Calculated properties

## N(CH3)2* dissociation to CH3NCH2* + H* at the (111) surface of rhodium
rev-vdW-DF2 results
remark: this method missed its lab check
activation barrier from the adsorbed reactant: 0.45 eV

## dissociation of adsorbed cyclo[C(CH2CH3)CHCH(O)CHCH] into adsorbed EtCp and adsorbed O on the Ru(10-11) surface
optB88-vdW//rev-vdW-DF2 results
remark: the same calculation in rev-vdW-DF2 missed its lab check
activation barrier from the adsorbed reactant: 0.47 eV

## SiH2Br* dissociation to SiHBr* + H* at the (110) surface of molybdenum
r²SCAN+rVV10//rev-vdW-DF2 results
remark: the same calculation in rev-vdW-DF2 missed its lab check
activation barrier from the adsorbed reactant: 0.11 eV

## surface step cyclo[CH(SiI)CHCHCHCH]* → (Cp)* + SiI* on the Si-terminated C54-TiSi2(111) surface
r²SCAN+rVV10//rev-vdW-DF2 results
remark: the same calculation in rev-vdW-DF2 missed its lab check
activation barrier from the adsorbed reactant: 0.72 eV

## surface reaction CCHCC(C)O_ads → CCHC_ads + CCO_ads over Ir(211)
optB88-vdW//rev-vdW-DF2 results
remark: the same calculation in rev-vdW-DF2 missed its lab check
activation barrier from the adsorbed reactant: 0.94 eV

## reaction Mo((CH3)3CN)2(N(CH3)2)2(NH3)* → Mo((CH3)3CN)2(N(CH3)2)(NH3)* + N(CH3)2* on Mo/N-terminated β-Mo2N(001)
optB88-vdW//rev-vdW-DF2 results
remark: the same calculation in rev-vdW-DF2 missed its lab check; the program warned about an electronic state
activation barrier from the adsorbed reactant: 0.76 eV